According to r2SCAN, the potassium iron ruthenium oxide K2FeRuO6 (R3m) (-0.5% uniaxial strain along [0001]) has an average strain perpendicular to the loading direction of 0.040 %. At the r2SCAN level, RbVBr3 (P63/mmc) (+1.5% uniaxial strain along [1-100]) shows an average strain perpendicular to the loading direction of -0.287 %. According to r2SCAN, C3Ge3Si4 (R3m) (+3% uniaxial strain along [11-20]) has an average strain perpendicular to the loading direction of -0.521 %. At the PBEsol level, the aluminum gallium nitride AlGaN2 (P3m1) (+2.4% uniaxial strain along [0001]) shows an average strain perpendicular to the loading direction of -0.431 %. At the r2SCAN level, Zr4NO (I41md) (-2% uniaxial strain along [001]) shows an average strain perpendicular to the loading direction of 0.441 %. According to HSE06, lithium niobite (LiNbO2) (-3% uniaxial strain along [1-100]) has an average strain perpendicular to the loading direction of 0.612 %. According to PBEsol, KMnF3 (I4/mcm) (+3% uniaxial strain along [001]) (remark: not the ground state) has an average strain perpendicular to the loading direction of -1.028 %. At the HSE06 level, the barium lanthanum ruthenium oxide Ba2LaRuO6 (R-3) (+1% uniaxial strain along [0001]) shows an average strain perpendicular to the loading direction of -0.336 %.